First-principles data

melt-quenched amorphous Ge24Te76 was studied in r2SCAN meta-GGA (remark: a learned potential made the glass), where its zero-frequency dielectric constant equals 26.520. melt-quenched amorphous Ta0.59Ge0.41O2.295 was studied in r2SCAN meta-GGA (remark: a learned potential made the glass), where its zero-frequency dielectric constant equals 12.895. Within r2SCAN meta-GGA, amorphous Si30Zr27Hf24Al19 oxynitride with 31% N (remark: a learned potential made the glass) is found to have a zero-frequency dielectric constant of 16.275. Within r2SCAN meta-GGA, melt-quenched amorphous Ta0.51Al0.49O2.01 (remark: a learned potential made the glass) is found to have a zero-frequency dielectric constant of 12.192. amorphous Ge23In18Se52Te7 was studied in r2SCAN meta-GGA (remark: a learned potential made the glass), where its zero-frequency dielectric constant equals 17.172. Within r2SCAN meta-GGA, melt-quenched amorphous Al0.93Ba0.07O1.465 (remark: a learned potential made the glass) is found to have a zero-frequency dielectric constant of 8.353. melt-quenched amorphous La0.52Al0.31Zr0.17O1.585 was studied in r2SCAN meta-GGA (remark: a learned potential made the glass), where its zero-frequency dielectric constant equals 19.982. melt-quenched amorphous Ga0.36Sn0.35Zn0.29O1.53 was studied in r2SCAN meta-GGA (remark: a learned potential made the glass), where its zero-frequency dielectric constant equals 13.063. Within r2SCAN meta-GGA, melt-quenched amorphous Al0.85Nb0.15O1.65 (remark: a learned potential made the glass) is found to have a zero-frequency dielectric constant of 11.025. melt-quenched amorphous Al0.64Zr0.27Si0.09O1.68 was studied in r2SCAN meta-GGA (remark: a learned potential made the glass), where its zero-frequency dielectric constant equals 11.901. melt-quenched amorphous Ga0.57Sn0.43O1.715 was studied in r2SCAN meta-GGA (remark: a learned potential made the glass), where its zero-frequency dielectric constant equals 12.562. Within r2SCAN meta-GGA, melt-quenched amorphous Al0.55La0.32Si0.13O1.565 (remark: a learned potential made the glass) is found to have a zero-frequency dielectric constant of 14.221. amorphous Ta56Mg26Hf11Zr7 oxide was studied in r2SCAN meta-GGA (remark: a learned potential made the glass), where its zero-frequency dielectric constant equals 17.056. Within r2SCAN meta-GGA, melt-quenched amorphous Zn0.47Sn0.37W0.16O1.69 (remark: a learned potential made the glass) is found to have a zero-frequency dielectric constant of 15.367. Within r2SCAN meta-GGA, melt-quenched amorphous Hf0.64La0.36OxNy (N/(N+O) = 0.13) (remark: a learned potential made the glass) is found to have a zero-frequency dielectric constant of 21.956. Within r2SCAN meta-GGA, amorphous La58Hf36Si6 oxide (remark: a learned potential made the glass) is found to have a zero-frequency dielectric constant of 21.900.